Calculated properties

When an O atom (in AlClHO; bonded to H and Al; accepting an H bond from O) of the adsorbed product of the step O-AlCl2* + H2O → O-AlCl(OH)* + HCl (earlier: AlCl3 monomer binds at O-H and loses Cl as HCl) on α-cristobalite SiO2(101) with 4.9 single silanols per nm² (coverage 0.61 per nm²) is calculated with r2SCAN+rVV10 (remark: the product may have lower forms), the bond length d(O-H) is 0.96 angstrom, the bond length d(O-Al) is 1.72 angstrom, the acceptor···H separation in the H bond accepted from O–H is 1.69 angstrom and the vertical distance above the highest heavy atom of the adsorbate-free surface is 1.3 angstrom.

We ran r2SCAN+rVV10 on a surface O atom (bonded to H and Al, and to Si of the adsorbate; 0.1 Å below the adsorbate-free surface's top heavy atom) beside intact adsorbed SiH2I2 on am-Al₂O₃ with a surface OH concentration of 7.2 per nm² (θ = 0.90 nm⁻²) (remark: one small patch, and a learned potential made the glass; the surface is metastable, as it has a lower form; partly dissociated, with a bond stretched by over 18%; a bond of the surface opens) and found that its bond length d(O-H) is 0.96 angstrom, its bond length d(O-Al) is 1.87 angstrom and its oxygen–silicon bond distance to the adsorbate is 1.80 angstrom.